ZnSe2O5 [Pbcn], neutral Se vacancy, 32-atom cell by DFT (PBEsol) -> mean outward shift of the defect site's first shell of neighbours 0.344 Å, largest shift of a host atom 1.255 Å
orthorhombic ZrTa2C3 [Pmmn] by DFT (r2SCAN) -> lattice constant a 3.208 Å, lattice constant b 4.553 Å, lattice constant c 9.631 Å